Calculations on Cl diffusion along the coherent interface of Ir(111) with Ru(0001) (matched at 1:1 surface cells, rotated by 0°, Ru strained by 0.5% and 0.5%) with RPBE (remark: the same calculation in r2SCAN missed its lab check; an idealized interface; the defect probably lies lower away from the interface) yield an activation energy in the easiest direction minus the bulk value of 0.35 eV and a Qgb,min − Q_bulk + E_seg of -0.19 eV.
With r2SCAN, we obtain for W diffusion along the Σ13 symmetric tilt grain boundary of bcc Mo with boundary plane (510) and tilt axis [001] (remark: this method missed its lab check; may depend on the cell's width) an activation energy in the easiest direction minus the bulk value of -2.04 eV and a Qgb,min − Q_bulk + E_seg of -2.04 eV.
Calculations on Ti transport along the coincidence interface of Cu(111) with β-Si₃N₄(0001) (9:1 heterointerface supercell, azimuthal angle 0°, misfit strain of -0.3% and -0.3% accommodated in Si₃N₄) with PBEsol (remark: the same calculation in r2SCAN missed its lab check; an idealized interface; may depend on the cell's width) yield an activation energy in the easiest direction minus the bulk value of -0.41 eV and a Qgb,min − Q_bulk + E_seg of -1.14 eV.
With PBEsol, we obtain for silicon interfacial diffusion at the coincidence-lattice interface of Mo(110) against Ti-terminated TiN(111) (14:13 heterointerface supercell, azimuthal angle 0.8°, misfit strain of 0.2% and -2.7% accommodated in TiN) (remark: the same calculation in r2SCAN missed its lab check; an idealized interface; may depend on the cell's width) an activation energy in the easiest direction minus the bulk value of -0.21 eV and a Qgb,min − Q_bulk + E_seg of -0.61 eV.
Calculations on diffusion of sulfur along the Σ3 (111)[11̄0] symmetrical tilt grain boundary in face-centered cubic iridium with RPBE (remark: the same calculation in r2SCAN missed its lab check; the defect probably lies lower away from the boundary) yield an activation energy in the easiest direction minus the bulk value of -0.09 eV and a Qgb,min − Q_bulk + E_seg of -0.28 eV.
With RPBE, we obtain for Cl diffusion along the coincidence interface of Mo(110) with Si-terminated 3C-SiC(111) (6:5 heterointerface supercell, azimuthal angle 19.5°, misfit strain of 2.3% and 0.2% accommodated in SiC) (remark: the same calculation in r2SCAN missed its lab check; an idealized interface; may depend on the cell's width) an activation energy in the easiest direction minus the bulk value of -0.72 eV and a Qgb,min − Q_bulk + E_seg of -2.97 eV.
Calculations on P diffusion along the Σ9 (221)[1-10] symmetric tilt grain boundary in fcc Rh with PBEsol (remark: the same calculation in r2SCAN missed its lab check; may depend on the cell's width) yield an activation energy in the easiest direction minus the bulk value of -1.71 eV and a Qgb,min − Q_bulk + E_seg of -3.35 eV.
With r2SCAN, we obtain for S diffusion along the Σ17 (410)[001] symmetric tilt grain boundary in fcc Cu (remark: this method missed its lab check; may depend on the cell's width) an activation energy in the easiest direction minus the bulk value of -0.86 eV and a Qgb,min − Q_bulk + E_seg of -1.90 eV.